DFT results

Calculations on orthorhombic Co4 Cu3 Ni5 in #25 (at 20 GPa) with LAK yield a DOS near E_F (about ±0.4 eV) of 0.768 states/eV per atom, a spin polarisation near the Fermi level of -67.09 % and a maximum local spin moment of 2.003 μ_B.
With r2SCAN+rVV10, we obtain for monoclinic Cr1 Rh5 V2 in #8 a DOS near E_F (about ±0.4 eV) of 0.895 states/eV per atom, a spin polarisation near the Fermi level of 12.11 % and a maximum local spin moment of 2.692 μ_B.